Computed values

Br<sub>2</sub>IOTa (C2/m)
functional: HSE06+D3(BJ)
computed band gap: 2.16 eV

Ba<sub>4</sub>Hf<sub>3</sub>O<sub>10</sub> (I4/mmm), shear strain of +0.75% between the [100] and [001] directions
functional: PET-OMat-S (machine-learned potential)
lowest optical phonon at the zone centre (negative if imaginary): 51.57 cm⁻¹

AlC<sub>2</sub>MgV<sub>4</sub> (P-6m2)
functional: DFT-PBEsol
density of states within about 0.2 eV of the Fermi level: 0.581 states/eV per atom
shear modulus (Hill average): 108.1 GPa
Young's modulus (Hill average): 260.8 GPa
elastic constant C11: 314.2 GPa
elastic constant C12: 62.55 GPa
elastic constant C13: 78.30 GPa

Mo<sub>2</sub>NiRu<sub>3</sub> (P3m1)
functional: DFT-PBEsol
lowest optical phonon at the zone centre (negative if imaginary): 66.95 cm⁻¹